{"compound": "BaReO4Cl", "space_group": "I-4", "method": "r²SCAN", "volume per atom [Å³/atom]": 21.5}
{"compound": "BaO3P", "space_group": "#14", "method": "GGA-PBE", "net magnetization [Bohr magnetons per atom]": 0.00}
{"compound": "Cr3Mn2S6", "space_group": "#12", "method": "r²SCAN", "largest site-resolved magnetic moment [μB]": 4.25, "magnetization [T]": 1.19, "abs(P(EF)) [%]": 65, "energy advantage of parallel spin alignment over the best alternative arrangement [meV per magnetic atom]": 7}
{"compound": "Al5Mn8Ta3", "space_group": "#139", "method": "r²SCAN", "ρ [g/cm^3]": 7.96, "energy relative to competing phases [meV per atom]": 18, "cohesive energy [eV atom⁻¹]": 4.47, "density of states at the Fermi level [per eV per atom]": 0.45}
{"compound": "stillwellite-(Ce) (BCeO5Si)", "method": "r²SCAN+U", "remark": "the magnetic order is undecided", "net magnetization [Bohr magnetons per atom]": 0.12}
{"compound": "Y(CO3)(OH)·H2O", "space_group": "#9", "method": "r²SCAN+rVV10", "formation enthalpy [eV atom⁻¹]": -1.97}
{"compound": "Br2Mn9Se8", "space_group": "#3", "method": "r²SCAN+rVV10", "net magnetization [Bohr magnetons per atom]": 0.00}
{"compound": "RbNbO3", "space_group": "R3m", "method": "r²SCAN+rVV10", "calculated band gap [eV]": 2.91}